the reaction HCHO* → CH2* + O* on Ru(0001) precovered with 2.9 tmm per nm², 1.02 nm² cell, tmm: trimethylenemethane; r2SCAN+rVV10//rev-vdW-DF2 (remark: the same calculation in rev-vdW-DF2 missed its lab check on clean surfaces' barriers; any barrier to entering the layer is left out); energy of the transition state relative to the gas-phase reactant: -0.15 eV